Computed values

Q: What does LDA give for tetragonal Ta3B2 (P4/mbm, No. 127)?
A: The electronic DOS in a window of about ±0.4 eV centered on the Fermi energy is 0.293 states/eV per atom.

Q: What does PBEsol give for the monoclinic Ga2Co4Ca3(001) surface (C2/m, No. 12) (7.7 Å thick layer)?
A: The work function φ is 3.0 eV.

Task: estimate the PBEsol result for the (100) surface of In5As3Sb2 (C2/m) (9.3 Å film).
Answer: work function φ 4.5 eV

Q: What does r2SCAN+D3(BJ) give for a two-dimensional crystal of trigonal V2Pd3S8 (P-3m1, No. 164) (3-layer)?
A: The calculated E_g is 1.3 eV.

Task: estimate the LDA result for Au2Ag8Zn (C2/m).
Answer: electronic DOS in a window of about ±0.4 eV centered on the Fermi energy 0.262 states/eV per atom

Q: What does LDA give for Ag substituting for Sb in Hf4Bi2SbP (P-3m1) (1 in 4) (remark: doubtful: it includes the strain energy of another functional's geometry)?
A: The energy of substitution is 2.0 eV.

Task: estimate the PBEsol result for a neutral Al vacancy in Ca2GaAl (Cmcm) (32-atom cell, from the pure elements).
Answer: E_f 1.3 eV

Q: What does r²SCAN give for tetragonal CuPd2Fe (I4/mmm, No. 139)?
A: The E_f is -0.2 eV atom⁻¹.